Within r2SCAN, an H atom (neighbours In at 1.86 Å (which has 5 O), In at 2.00 Å (5 O); nearest O at 2.58 and 2.60 Å) at interstitial H (charge -1; as H on metal; nearest metals In at 1.9 Å, In at 2.0 Å, Ga at 2.6 Å, Ga at 3.1 Å and In at 3.1 Å) in amorphous In-Ga-Zn-O (In:Ga:Zn = 2:2:1) (remark: such values missed their lab check, which had only other elements; a learned potential made the glass; usually not the lowest form at this charge) is found to have a ²H quadrupole coupling constant C_Q of 0.063 MHz and a quadrupolar asymmetry of 0.06.
An H atom (neighbours Ga at 1.62 Å (which has 3 O), In at 1.91 Å (4 O); nearest O at 2.76 and 2.76 Å) at an O vacancy holding one H (charge -1; as H on metal; the missing O was bonded to 2 In and 1 Ga; nearest metals Ga at 1.7 Å, In at 1.9 Å, Ga at 3.3 Å, Zn at 3.6 Å and In at 3.7 Å) in amorphous InGaZnO4 with a low mass density of 4.75 g cm⁻³ was studied in HSE06 on r2SCAN geometries (remark: such values missed their lab check, which had only other elements; a learned potential made the glass; it may ionize in a larger cell; metals trap two of the electrons, and in HSE06 such forms are almost never as stable as charge +1), where its ²H quadrupole coupling constant C_Q equals 0.101 MHz and its quadrupolar asymmetry equals 0.07.
An H atom (neighbours Ga at 1.52 Å (which has 4 O); nearest O at 2.38 and 2.53 Å) at an O vacancy holding two H (charge 0; as two H on metals; the missing O was bonded to 3 Ga; nearest metals Ga at 1.8 Å, Ga at 1.8 Å, Ga at 2.5 Å, Ga at 3.1 Å and Ga at 3.5 Å) in amorphous form of Ga2O3 was studied in LAK on r2SCAN geometries (remark: such values missed their lab check, which had only other elements; a learned potential made the glass), where its ²H quadrupole coupling constant C_Q equals 0.086 MHz and its quadrupolar asymmetry equals 0.06.
Within LAK on r2SCAN geometries, an H atom (of a hydroxyl; nearest O at 0.973 and 2.07 Å; its O has Zn at 1.94 Å (which has 4 O), Zn at 2.03 Å (4 O), In at 2.43 Å (6 O)) at interstitial H (charge -1; as a hydroxyl; nearest metals Zn at 2.3 Å, In at 2.5 Å, Zn at 2.5 Å, In at 2.6 Å and Ga at 2.7 Å) in amorphous In-Ga-Zn oxide (In:Ga:Zn = 2:1:2) (remark: such values missed their lab check, which had only other elements; a learned potential made the glass; it may ionize in a larger cell; metals trap two of the electrons, and in HSE06 such forms are almost never as stable as charge +1; includes a lasting rearrangement of the glass) is found to have a ²H quadrupole coupling constant C_Q of 0.266 MHz and a quadrupolar asymmetry of 0.01.